HSE06 on r²SCAN geometries gives an O atom (bonded to 2 In and 2 Zn; 3.11 Å from the defect) at an O vacancy holding one H (charge +1; as H on metal; the missing O was bonded to 1 In and 2 Zn; nearest metals Zn at 1.9 Å, Zn at 2.0 Å, In at 2.3 Å, Zn at 2.8 Å and Zn at 3.1 Å) in amorphous In-Ga-Zn oxide (In:Ga:Zn = 5:1:6) (remark: such values missed their lab check; a learned potential made the glass; includes a lasting rearrangement of the glass) a C_Q(¹⁷O) of 2.14 MHz.
r²SCAN gives an O atom (bonded to 1 In, 2 Ga and 1 Zn at 1.86 to 2.31 Å) in amorphous In-Ga-Zn-O (In:Ga:Zn = 1:4:1) (non-defective cell, melt-quench realization 4) (remark: such values missed their lab check; a learned potential made the glass) a C_Q(¹⁷O) of -3.45 MHz and an electric-field-gradient (EFG) asymmetry η of 0.33.
HSE06 on r²SCAN geometries gives an O atom (bonded to 2 In and 1 Ga; 3.68 Å from the defect) at interstitial H (charge +1; as a hydroxyl; nearest metals In at 2.7 Å, In at 2.8 Å, Zn at 2.9 Å, Zn at 2.9 Å and Ga at 3.1 Å) in amorphous In-Ga-Zn-O (In:Ga:Zn = 1:1:2) (remark: such values missed their lab check; a learned potential made the glass) a C_Q(¹⁷O) of 5.44 MHz.
r²SCAN predicts that an O atom (bonded to 3 In; 2.75 Å from the defect) at an O vacancy holding two H (charge 0; as two H on metals; the missing O was bonded to 4 In; nearest metals In at 2.2 Å, In at 2.2 Å, In at 2.2 Å, In at 2.4 Å and In at 3.7 Å) in amorphous In-Ga oxide (In:Ga = 3:1) (remark: such values missed their lab check; a learned potential made the glass) has a C_Q(¹⁷O) of 5.19 MHz and an electric-field-gradient (EFG) asymmetry η of 0.33.